First-principles data

isolated Cu adatom at an Sb-alloyed A-type step edge on Cu(111) (Sb in alternate edge sites) by PBEsol (remark: the same calculation in r2SCAN+rVV10 missed its lab check on barriers; the adatom is metastable, as it's lower once it enters or rearranges the surface; the added element's arrangement is assumed) => upper-terrace surface diffusion activation energy, hop mechanism 0.089 eV, Ea for hopping along the step foot 0.250 eV, activation energy for hopping down over the step edge, starting at the upper edge 0.889 eV, saddle-point energy for hopping down the step relative to the terrace-diffusion saddle point 0.800 eV, energy barrier for an adatom at the upper step edge to descend by exchange with a step-edge atom 0.398 eV, ESB for descent by exchange (descent transition state relative to terrace transition state) 0.308 eV
a single Ru adatom at a B step (with a triangular microfacet), with Ge in every third site of its edge, of Ru(0001) by RPBE (remark: the same calculation in r2SCAN+rVV10 missed its lab check on barriers; the adatom is metastable, as it's lower once it enters or rearranges the surface; functionals disagree on its spin; the added element's arrangement is assumed) => upper-terrace surface diffusion activation energy, hop mechanism 0.785 eV, Ea for hopping along the step foot 0.648 eV, activation energy for hopping down over the step edge, starting at the upper edge 0.546 eV, saddle-point energy for hopping down the step relative to the terrace-diffusion saddle point 0.187 eV, energy barrier for an adatom at the upper step edge to descend by exchange with a step-edge atom 0.092 eV, ESB for descent by exchange (descent transition state relative to terrace transition state) -0.267 eV